DFT results

Task: estimate the PBEsol result for a (110)-oriented surface of Ti₂NbCN₂ (space group I4mm, #107) (thickness t = 4.3 Å).
Answer: surface energy per unit area 1.65 J m⁻²

Task: estimate the HSE06 result for a nanosheet of Hf₃Ti₂Se₈Te₂.
Answer: valence band maximum below the vacuum level 5.15 eV

Q: What does PBEsol give for PbCdSn₂S₄ (space group C2/m, #12) (remark: doubtful: the gap is so narrow that the bands may be inverted)?
A: The direction-averaged hole mass m_h (harmonic mean) is 0.212 mₑ.

Q: What does HSE06+D3 give for a nanosheet of indium monosulfide (space group R-3m, #166) (1L)?
A: The electron affinity χ is 4.23 eV.

Task: estimate the HSE06+D3 result for a sheet of As2SSe2 (space group R-3m) (1 layer).
Answer: theoretical direct band gap 1.512 eV

Task: estimate the HISS+SOC result for a (001)-oriented surface of Ba₄GeBr₄ (space group C2/m, #12) (thickness t = 10.0 Å).
Answer: valence band maximum below the vacuum level 3.28 eV

Q: What does r2SCAN give for the (11-20) surface of FeCoNi3 (space group R3m) (8.6 Å film)?
A: The surface energy per unit area is 2.44 J m⁻².

Task: estimate the HISS result for a slab cut parallel to the (110) plane of EuIn₄ (thickness ~9 Å, Mg replacing the outermost In atoms).
Answer: spin polarization near E_F 4.25 % and largest local magnetic moment (spin contribution) 7.035 Bohr magnetons

Task: estimate the mTASK result for the (001) surface of KGa (space group Pnma) (12.7 Å film) (remark: doubtful).
Answer: density of states N(E) averaged over approximately E_F ± 0.2 eV 0.331 states/eV per atom

Q: What does SCAN give for Bi_{Sc} in Sc₄C₃ (space group I-43d, #220) (sublattice concentration 1/16) (remark: doubtful: it includes the strain energy of another functional's geometry)?
A: The substitution energy E_sub is 4.48 eV.

Task: estimate the PBEsol result for a (11-20)-oriented surface of Cu₃Al₄ (space group R3m, #160) (thickness t = 5.5 Å) (remark: doubtful: the cells may differ in a second way, such as a distortion that only some of them made, so their differences needn't come from the stated change).
Answer: density of states N(E) averaged over approximately E_F ± 0.2 eV 0.441 states/eV per atom

Task: estimate the HISS result for a (100)-oriented surface of BaLaFeO₄ (space group I4mm, #107) (thickness t = 7.5 Å) (remark: doubtful: this k-mesh is coarse for a metal).
Answer: valence band maximum below the vacuum level 4.91 eV